WGeSi(001) surface (Cmcm, orthorhombic), slab thickness = 9.3 Å | r²SCAN | work function: 4.4 eV